[HSE06] alpha-Al2O3 [R-3c], Fe on Al's site, charge 0, spin 5/2, about C3 symmetry, nucleus: Al with 6 O at 1.85 to 1.97 Å, 3.56 Å from the atom with the most spin, mean of 3 alike: ²⁷Al quadrupolar coupling constant = 2.18 MHz, EFG asymmetry (Vxx − Vyy)/Vzz = 0.57, integrated spin magnetization in the atom's Voronoi volume = 0.003 electrons, spin-up minus spin-down p occupation in the atom's PAW sphere = 0.001 electrons, d-orbital spin population in the atom's PAW sphere = 0.001 electrons
[r2SCAN on HSE06 geometries] wurtzite AlN [#186], Al antisite on the N site (Al_{N}), charge +1, spin 3/2, about C3v symmetry, nucleus: Al with 4 Al at 2.37 to 2.39 Å, part of the defect and with the most spin: ²⁷Al quadrupolar coupling constant = -4.17 MHz, integrated spin magnetization in the atom's Voronoi volume = 1.179 electrons